CaHg(CO3)2 in R-3
functional: r²SCAN
electron density-of-states effective mass: 1.3 m_e
Nc at room temperature: 3.5e+19 cm^-3
energy offset of the second conduction band from the first: 2.79 eV
effective mass (holes): 2.2 m_e
valence band DOS mass: 5.3 m_e
300 K effective density of valence-band states NV: 3e+20 cm^-3

Ba3NdRu2O9 in P63/m
functional: r²SCAN
electron density-of-states effective mass: 2.3 m_e
Nc at room temperature: 8.7e+19 cm^-3
spacing of the two lowest conduction bands in the spin channel of the CBM: 0.03 eV
effective mass (holes): 12 m_e
valence band DOS mass: 12 m_e
300 K effective density of valence-band states NV: 1e+21 cm^-3

La2MgN2I2 in I4/mmm
functional: r2SCAN+rVV10
electron density-of-states effective mass: 0.71 m_e
Nc at room temperature: 1.5e+19 cm^-3
energy offset of the second conduction band from the first: 0.60 eV
effective mass (holes): 1.0 m_e
valence band DOS mass: 2.1 m_e
300 K effective density of valence-band states NV: 7.4e+19 cm^-3

calcium bismuth oxide (Ca2Bi10O17) in Cm
functional: r2SCAN+rVV10
electron density-of-states effective mass: 1.3 m_e
Nc at room temperature: 3.8e+19 cm^-3
energy offset of the second conduction band from the first: 0.05 eV
effective mass (holes): 7.1 m_e
valence band DOS mass: 10 m_e
300 K effective density of valence-band states NV: 8.3e+20 cm^-3

Ga5P3Se3 in Pmm2
functional: r²SCAN
electron density-of-states effective mass: 0.24 m_e
Nc at room temperature: 3e+18 cm^-3
energy offset of the second conduction band from the first: 0.51 eV
effective mass (holes): 0.78 m_e
valence band DOS mass: 1.9 m_e
300 K effective density of valence-band states NV: 6.4e+19 cm^-3

strontium manganese titanium oxide (Sr4MnTiO8) in Cmmm
functional: r2SCAN+U
electron density-of-states effective mass: 1.9 m_e
Nc at room temperature: 6.5e+19 cm^-3
spacing of the two lowest conduction bands in the spin channel of the CBM: 0.43 eV
effective mass (holes): 2.0 m_e
valence band DOS mass: 4.1 m_e
300 K effective density of valence-band states NV: 2.1e+20 cm^-3

CaI2·6H2O in P321
functional: r2SCAN+rVV10
electron density-of-states effective mass: 0.38 m_e
Nc at room temperature: 5.9e+18 cm^-3
energy offset of the second conduction band from the first: 1.69 eV
effective mass (holes): 1.0 m_e
valence band DOS mass: 7.9 m_e
300 K effective density of valence-band states NV: 5.6e+20 cm^-3

sodium lithium palladium oxide (Na2Li2PdO4) in C2/m
functional: r²SCAN
electron density-of-states effective mass: 3.8 m_e
Nc at room temperature: 1.9e+20 cm^-3
energy offset of the second conduction band from the first: 0.91 eV
effective mass (holes): 2.6 m_e
valence band DOS mass: 4.6 m_e
300 K effective density of valence-band states NV: 2.4e+20 cm^-3

barium yttrium chloride (BaYCl5) in C2/c
functional: r2SCAN+rVV10
electron density-of-states effective mass: 3.6 m_e
Nc at room temperature: 1.7e+20 cm^-3
energy offset of the second conduction band from the first: 0.09 eV
effective mass (holes): 5.6 m_e
valence band DOS mass: 10 m_e
300 K effective density of valence-band states NV: 8.2e+20 cm^-3

cesium lutetium zinc selenide (CsLuZnSe3) in Cmcm
functional: r2SCAN+rVV10
electron density-of-states effective mass: 0.79 m_e
Nc at room temperature: 1.8e+19 cm^-3
energy offset of the second conduction band from the first: 0.34 eV
effective mass (holes): 0.62 m_e
valence band DOS mass: 1.1 m_e
300 K effective density of valence-band states NV: 2.8e+19 cm^-3

CrUO4 (chromium uranate) in Pbcn
functional: r2SCAN+U
electron density-of-states effective mass: 8.1 m_e
Nc at room temperature: 5.8e+20 cm^-3
spacing of the two lowest conduction bands in the spin channel of the CBM: 0.00 eV
energy separation to the opposite-spin conduction band minimum: 0.46 eV
effective mass (holes): 7.0 m_e
valence band DOS mass: 11 m_e

C9H8O4 in P-1
functional: r2SCAN+rVV10
electron density-of-states effective mass: 8.1 m_e
Nc at room temperature: 5.8e+20 cm^-3
energy offset of the second conduction band from the first: 0.00 eV
effective mass (holes): 15 m_e
valence band DOS mass: 15 m_e
300 K effective density of valence-band states NV: 1.4e+21 cm^-3

Sr2YTaO6 (strontium yttrium tantalate) in I4/m
functional: r²SCAN
electron density-of-states effective mass: 2.9 m_e
Nc at room temperature: 1.3e+20 cm^-3
energy offset of the second conduction band from the first: 0.00 eV
effective mass (holes): 3.4 m_e
valence band DOS mass: 19 m_e
300 K effective density of valence-band states NV: 2.1e+21 cm^-3

CsRbH2 in P4/mmm
functional: r2SCAN+rVV10
electron density-of-states effective mass: 0.80 m_e
Nc at room temperature: 1.8e+19 cm^-3
energy offset of the second conduction band from the first: 0.65 eV
effective mass (holes): 0.81 m_e
valence band DOS mass: 1.3 m_e
300 K effective density of valence-band states NV: 3.6e+19 cm^-3

Li2MgTeSe4 in Imma
functional: r²SCAN
electron density-of-states effective mass: 0.40 m_e
Nc at room temperature: 6.3e+18 cm^-3
energy offset of the second conduction band from the first: 0.57 eV
effective mass (holes): 0.43 m_e
valence band DOS mass: 0.81 m_e
300 K effective density of valence-band states NV: 1.8e+19 cm^-3

silver gold chromium selenide (AgAuCr2Se4) in P-6m2
functional: r²SCAN
electron density-of-states effective mass: 2.6 m_e
Nc at room temperature: 1e+20 cm^-3
spacing of the two lowest conduction bands in the spin channel of the CBM: 0.69 eV
effective mass (holes): 0.74 m_e
valence band DOS mass: 1.1 m_e
300 K effective density of valence-band states NV: 2.9e+19 cm^-3

TlBa2LaCu2O7 in Pmm2
functional: r²SCAN
electron density-of-states effective mass: 2.3 m_e
Nc at room temperature: 9e+19 cm^-3
spacing of the two lowest conduction bands in the spin channel of the CBM: 0.00 eV
effective mass (holes): 0.60 m_e
valence band DOS mass: 3.1 m_e
300 K effective density of valence-band states NV: 1.3e+20 cm^-3

ZnV4(PO4)6 in P-1
functional: r2SCAN+U
electron density-of-states effective mass: 6.6 m_e
Nc at room temperature: 4.2e+20 cm^-3
spacing of the two lowest conduction bands in the spin channel of the CBM: 0.02 eV
effective mass (holes): 42 m_e
valence band DOS mass: 11 m_e
300 K effective density of valence-band states NV: 9.4e+20 cm^-3

Li2Zr2CoIrSn2 in P-4m2
functional: r²SCAN
electron density-of-states effective mass: 2.7 m_e
Nc at room temperature: 1.1e+20 cm^-3
energy offset of the second conduction band from the first: 0.54 eV
effective mass (holes): 1.3 m_e
valence band DOS mass: 2.3 m_e
300 K effective density of valence-band states NV: 8.7e+19 cm^-3

Pa2I8Cl in C2/m
functional: r2SCAN+rVV10
electron density-of-states effective mass: 2.6 m_e
Nc at room temperature: 1.1e+20 cm^-3
spacing of the two lowest conduction bands in the spin channel of the CBM: 0.22 eV
energy separation to the opposite-spin conduction band minimum: 0.58 eV
effective mass (holes): 18 m_e
valence band DOS mass: 9.3 m_e

ordered KFeSe0.5S1.5 in P1
functional: r2SCAN+rVV10
electron density-of-states effective mass: 4.7 m_e
Nc at room temperature: 2.6e+20 cm^-3
spacing of the two lowest conduction bands in the spin channel of the CBM: 0.04 eV
energy separation to the opposite-spin conduction band minimum: 0.01 eV
effective mass (holes): 1.3 m_e
valence band DOS mass: 2.0 m_e

MgSiF6 in P-31c
functional: r²SCAN
electron density-of-states effective mass: 0.55 m_e
Nc at room temperature: 1e+19 cm^-3
energy offset of the second conduction band from the first: 1.96 eV
effective mass (holes): 15 m_e
valence band DOS mass: 28 m_e
300 K effective density of valence-band states NV: 3.7e+21 cm^-3

lithium uranium oxide (Li2UO3) in Cmmm
functional: r2SCAN+U
electron density-of-states effective mass: 5.1 m_e
Nc at room temperature: 2.9e+20 cm^-3
spacing of the two lowest conduction bands in the spin channel of the CBM: 0.08 eV
effective mass (holes): 20 m_e
valence band DOS mass: 16 m_e
300 K effective density of valence-band states NV: 1.6e+21 cm^-3

C7H4OBr2 in P21/m
functional: r2SCAN+rVV10
electron density-of-states effective mass: 4.8 m_e
Nc at room temperature: 2.6e+20 cm^-3
energy offset of the second conduction band from the first: 0.00 eV
effective mass (holes): 1.3 m_e
valence band DOS mass: 1.3 m_e
300 K effective density of valence-band states NV: 3.8e+19 cm^-3

Ca6GaN5 in P63/mcm
functional: r²SCAN
electron density-of-states effective mass: 0.39 m_e
Nc at room temperature: 6.1e+18 cm^-3
energy offset of the second conduction band from the first: 1.13 eV
effective mass (holes): 4.4 m_e
valence band DOS mass: 5.7 m_e
300 K effective density of valence-band states NV: 3.4e+20 cm^-3

orthorhombic calcium chloride in Pnnm
functional: r2SCAN+rVV10
electron density-of-states effective mass: 0.96 m_e
Nc at room temperature: 2.4e+19 cm^-3
energy offset of the second conduction band from the first: 0.28 eV
effective mass (holes): 3.8 m_e
valence band DOS mass: 7.4 m_e
300 K effective density of valence-band states NV: 5e+20 cm^-3

FrCuH4 in C2/m
functional: r²SCAN
electron density-of-states effective mass: 1.8 m_e
Nc at room temperature: 6e+19 cm^-3
energy offset of the second conduction band from the first: 1.37 eV
effective mass (holes): 2.7 m_e
valence band DOS mass: 2.7 m_e
300 K effective density of valence-band states NV: 1.1e+20 cm^-3

NaSb5O8 in P-1
functional: r²SCAN
electron density-of-states effective mass: 2.1 m_e
Nc at room temperature: 7.4e+19 cm^-3
energy offset of the second conduction band from the first: 0.18 eV
effective mass (holes): 1.9 m_e
valence band DOS mass: 1.9 m_e
300 K effective density of valence-band states NV: 6.4e+19 cm^-3

MgHfTeO6 in P-31c
functional: r²SCAN
electron density-of-states effective mass: 0.60 m_e
Nc at room temperature: 1.2e+19 cm^-3
energy offset of the second conduction band from the first: 0.26 eV
effective mass (holes): 4.2 m_e
valence band DOS mass: 16 m_e
300 K effective density of valence-band states NV: 1.6e+21 cm^-3

BaLaF6 in P-1
functional: r²SCAN
electron density-of-states effective mass: 16 m_e
Nc at room temperature: 1.6e+21 cm^-3
spacing of the two lowest conduction bands in the spin channel of the CBM: 0.00 eV
effective mass (holes): 12 m_e
valence band DOS mass: 9.0 m_e
300 K effective density of valence-band states NV: 6.8e+20 cm^-3

LiEuPSe4 in Ama2
functional: r2SCAN+rVV10
electron density-of-states effective mass: 1.1 m_e
Nc at room temperature: 2.7e+19 cm^-3
spacing of the two lowest conduction bands in the spin channel of the CBM: 0.71 eV
valence band DOS mass: 26 m_e
300 K effective density of valence-band states NV: 3.3e+21 cm^-3
splitting between the top valence band and the next same-spin band: 0.00 eV

Ba4OSe2S in Imma
functional: r2SCAN+rVV10
electron density-of-states effective mass: 0.55 m_e
Nc at room temperature: 1e+19 cm^-3
energy offset of the second conduction band from the first: 0.06 eV
effective mass (holes): 1.1 m_e
valence band DOS mass: 1.5 m_e
300 K effective density of valence-band states NV: 4.6e+19 cm^-3